{"compound": "NaI(100)/Bi₄Si₃O₁₂(100) stack", "method": "r2SCAN+rVV10 with HSE06 band edges", "valence band offset Ev(NaI) − Ev(Bi₄Si₃O₁₂) [eV]": 1.32, "conduction band offset Ec(NaI) − Ec(Bi₄Si₃O₁₂) [eV]": 0.955}
{"compound": "SrSe(100)/Ge(100) stack", "method": "r2SCAN+rVV10 with HSE06 band edges", "valence band offset Ev(SrSe) − Ev(Ge) [eV]": -2.00, "conduction band offset Ec(SrSe) − Ec(Ge) [eV]": 0.267}